ωB97M-V without VV10//ωB97X-D3(BJ) gives gaseous SnCl3(dmae) (name: trichloro(2-dimethylaminoethoxo)tin) (remark: not checked against measurements) a mean electronic polarisability at zero frequency of 20.4 Å³. ωB97M-V without VV10//ωB97X-D3(BJ) gives gaseous Ta(NtBu)Br3 (name: tribromo(tert-butylimido)tantalum) (remark: not checked against measurements) a mean electronic polarisability at zero frequency of 24.4 Å³. ωB97M-V without VV10//ωB97X-D3(BJ) predicts that gaseous MoCp2Br (name: bromobis(cyclopentadienyl)molybdenum) (remark: not checked against measurements) has a mean electronic polarisability at zero frequency of 23.6 Å³. ωB97M-V without VV10//ωB97X-D3(BJ) gives gaseous SiCl(OMe) (name: chloro(methoxo)silicon) (remark: not checked against measurements) a mean electronic polarisability at zero frequency of 9.02 Å³. ωB97M-V without VV10//ωB97X-D3(BJ) gives gaseous GeCl2(NH2)2 (name: diaminodichlorogermane) (remark: not checked against measurements) a mean electronic polarisability at zero frequency of 11.2 Å³. ωB97M-V without VV10//ωB97X-D3(BJ) predicts that gaseous TaMe4 (name: tetramethyltantalum) (remark: not checked against measurements; a structure keeps a stray imaginary mode) has a mean electronic polarisability at zero frequency of 15.1 Å³. ωB97M-V without VV10//ωB97X-D3(BJ) gives gaseous MoSCl4 (name: tetrachlorosulfidomolybdenum) (remark: not checked against measurements) a mean electronic polarisability at zero frequency of 18.8 Å³. ωB97M-V without VV10//ωB97X-D3(BJ) predicts that gaseous SiH3(vinyl) (name: vinylsilane) (remark: not checked against measurements) has a mean electronic polarisability at zero frequency of 8.10 Å³. ωB97M-V without VV10//ωB97X-D3(BJ) predicts that gaseous TiCl3(NC4H8) (name: trichloro(pyrrolidino)titanium) (remark: not checked against measurements) has a mean electronic polarisability at zero frequency of 20.1 Å³. ωB97M-V without VV10//ωB97X-D3(BJ) gives gaseous Ru(OAc) (name: (acetato)ruthenium) (remark: not checked against measurements) a mean electronic polarisability at zero frequency of 9.57 Å³. ωB97M-V without VV10//ωB97X-D3(BJ) predicts that gaseous IrClBr2 (name: dibromochloroiridium) (remark: not checked against measurements) has a mean electronic polarisability at zero frequency of 15.4 Å³. ωB97M-V without VV10//ωB97X-D3(BJ) gives gaseous OsI2 (name: osmium diiodide) (remark: not checked against measurements) a mean electronic polarisability at zero frequency of 17.7 Å³. ωB97M-V without VV10//ωB97X-D3(BJ) predicts that gaseous Ir(PF3) (name: (trifluorophosphine)iridium) (remark: not checked against measurements) has a mean electronic polarisability at zero frequency of 9.91 Å³. ωB97M-V without VV10//ωB97X-D3(BJ) gives gaseous FeH2 (name: iron dihydride) (remark: not checked against measurements) a mean electronic polarisability at zero frequency of 5.07 Å³. ωB97M-V without VV10//ωB97X-D3(BJ) predicts that gaseous AlMeBr2 (name: dibromo(methyl)aluminium) (remark: not checked against measurements) has a mean electronic polarisability at zero frequency of 12.0 Å³. ωB97M-V without VV10//ωB97X-D3(BJ) predicts that gaseous Al(dmae) (name: (2-dimethylaminoethoxo)aluminium) (remark: not checked against measurements) has a mean electronic polarisability at zero frequency of 15.6 Å³. ωB97M-V without VV10//ωB97X-D3(BJ) gives gaseous Y(EtCp)2 (name: bis(ethylcyclopentadienyl)yttrium) (remark: not checked against measurements) a mean electronic polarisability at zero frequency of 39.2 Å³. ωB97M-V without VV10//ωB97X-D3(BJ) gives gaseous Hf(OEt)4 (name: tetraethoxohafnium) (remark: not checked against measurements) a mean electronic polarisability at zero frequency of 23.8 Å³. ωB97M-V without VV10//ωB97X-D3(BJ) predicts that gaseous ZrMeCl (name: chloro(methyl)zirconium) (remark: not checked against measurements; a ground state's spin is unsure) has a mean electronic polarisability at zero frequency of 15.2 Å³. ωB97M-V without VV10//ωB97X-D3(BJ) gives gaseous Ta(OH) (name: hydroxotantalum) (remark: not checked against measurements) a mean electronic polarisability at zero frequency of 12.4 Å³. ωB97M-V without VV10//ωB97X-D3(BJ) predicts that gaseous CoH(chd) (name: (1,3-cyclohexadiene)hydridocobalt) (remark: not checked against measurements) has a mean electronic polarisability at zero frequency of 14.8 Å³. ωB97M-V without VV10//ωB97X-D3(BJ) predicts that gaseous Zr(OMe)4(NH3) (name: amminetetramethoxozirconium) (remark: not checked against measurements) has a mean electronic polarisability at zero frequency of 18.4 Å³. ωB97M-V without VV10//ωB97X-D3(BJ) predicts that gaseous SnMe3(OiPr) (name: isopropoxotrimethyltin) (remark: not checked against measurements) has a mean electronic polarisability at zero frequency of 17.8 Å³. ωB97M-V without VV10//ωB97X-D3(BJ) predicts that gaseous SiBrI3 (name: bromotriiodosilane) (remark: not checked against measurements) has a mean electronic polarisability at zero frequency of 22.3 Å³.